Simulation summary

According to PBE, PbSiGe2 (R3m) has a lowest optical phonon at the zone centre (negative if imaginary) of 46.27 cm⁻¹. At the MACE-MPA-0 (machine-learned potential) level, trigonal Pb3S2Se (No. 164) shows a lowest optical phonon at the zone centre (negative if imaginary) of 27.20 cm⁻¹. According to SevenNet-l3i5 (machine-learned potential), trigonal NbVC (No. 156) has a lowest optical phonon at the zone centre (negative if imaginary) of 194.2 cm⁻¹. At the PET-OMAD-S+D3(BJ) (machine-learned potential) level, Ga2TeSe (P-3m1) shows a lowest optical phonon at the zone centre (negative if imaginary) of 23.71 cm⁻¹. According to PET-OMat-S+D3(BJ) (machine-learned potential), monoclinic CaCdCl4 (No. 12) has a lowest optical phonon at the zone centre (negative if imaginary) of 50.91 cm⁻¹. At the MACE-MPA-0 (machine-learned potential) level, tetragonal Mn2IrAu (No. 123) (remark: not the ground state) shows a lowest optical phonon at the zone centre (negative if imaginary) of 65.21 cm⁻¹. According to PBEsol, Ag2CuAl (P3m1) has a lowest optical phonon at the zone centre (negative if imaginary) of 62.57 cm⁻¹. At the r2SCAN level, trigonal YScInN3 (No. 156) shows a lowest optical phonon at the zone centre (negative if imaginary) of 106.4 cm⁻¹. According to PBE+D3(BJ), rhombohedral Hf3Se5Te (No. 146) has a lowest optical phonon at the zone centre (negative if imaginary) of 56.79 cm⁻¹. According to PET-MAD-S 1.6 (machine-learned potential), orthorhombic NbW3 (No. 65) has a lowest optical phonon at the zone centre (negative if imaginary) of 87.03 cm⁻¹. At the SevenNet-0 (machine-learned potential) level, orthorhombic NaBiSSe (No. 31) shows a lowest optical phonon at the zone centre (negative if imaginary) of 30.33 cm⁻¹. At the PBEsol level, monoclinic La2CdSnO6 (No. 14) shows a lowest optical phonon at the zone centre (negative if imaginary) of 23.47 cm⁻¹. At the PET-OMat-S+D3(BJ) (machine-learned potential) level, trigonal InGaSe2 (No. 164) shows a lowest optical phonon at the zone centre (negative if imaginary) of 17.74 cm⁻¹. At the PBEsol level, orthorhombic TiMo3N2 (No. 44) shows a lowest optical phonon at the zone centre (negative if imaginary) of 153.1 cm⁻¹. According to SevenNet-0+D3(BJ) (machine-learned potential), monoclinic Bi2ScSbSe2Te4 (No. 6) has a lowest optical phonon at the zone centre (negative if imaginary) of 31.41 cm⁻¹. At the PBE level, TiTaW2 (Cmm2) shows a lowest optical phonon at the zone centre (negative if imaginary) of 72.66 cm⁻¹. According to PET-MAD-S 1.6 (machine-learned potential), trigonal VSiC2 (No. 156) has a lowest optical phonon at the zone centre (negative if imaginary) of 129.2 cm⁻¹. At the EAM (force field) level, tetragonal ZrTiCu2 (No. 123) shows a lowest optical phonon at the zone centre (negative if imaginary) of 155.6 cm⁻¹. According to PET-MAD-S 1.6 (machine-learned potential), rhombohedral Ga5PAs4 (No. 160) has a lowest optical phonon at the zone centre (negative if imaginary) of 45.52 cm⁻¹. According to PET-MAD-S 1.6 (machine-learned potential), orthorhombic Ti2HfCN2 (No. 71) has a lowest optical phonon at the zone centre (negative if imaginary) of 164.2 cm⁻¹. According to LDA, monoclinic BiSbTe3 (No. 10) has a lowest optical phonon at the zone centre (negative if imaginary) of 41.28 cm⁻¹. According to LDA, rhombohedral GaAlAsSb (No. 160) has a lowest optical phonon at the zone centre (negative if imaginary) of 53.45 cm⁻¹. At the PET-MAD-S 1.6 (machine-learned potential) level, orthorhombic HfZr2CN2 (No. 44) shows a lowest optical phonon at the zone centre (negative if imaginary) of 137.4 cm⁻¹. At the PET-OMat-S+D3(BJ) (machine-learned potential) level, trigonal Cd6Te5Se (No. 157) shows a lowest optical phonon at the zone centre (negative if imaginary) of 24.33 cm⁻¹. At the PET-MAD-S 1.6 (machine-learned potential) level, rhombohedral MgAg (No. 166) shows a lowest optical phonon at the zone centre (negative if imaginary) of 117.6 cm⁻¹. According to PET-OMAD-S+D3(BJ) (machine-learned potential), W2MoS5Te (Cm) has a lowest optical phonon at the zone centre (negative if imaginary) of 102.0 cm⁻¹. At the PBE level, orthorhombic HfZrN (No. 31) shows a lowest optical phonon at the zone centre (negative if imaginary) of 32.18 cm⁻¹. According to PET-OMAD-S (machine-learned potential), orthorhombic In3Ga2PAs4 (No. 44) has a lowest optical phonon at the zone centre (negative if imaginary) of 43.00 cm⁻¹. According to PET-MAD-S 1.6 (machine-learned potential), rhombohedral InGa2Al2As5 (No. 160) has a lowest optical phonon at the zone centre (negative if imaginary) of 40.63 cm⁻¹. At the PET-MAD-S 1.6 (machine-learned potential) level, Rb4HCl3 (P4/mmm) shows a lowest optical phonon at the zone centre (negative if imaginary) of 30.61 cm⁻¹. According to MEAM (force field), monoclinic Pd2Ni5 (No. 12) has a lowest optical phonon at the zone centre (negative if imaginary) of 127.2 cm⁻¹. According to MACE-MPA-0 (machine-learned potential), TiGaSb (Fdd2) has a lowest optical phonon at the zone centre (negative if imaginary) of 66.72 cm⁻¹.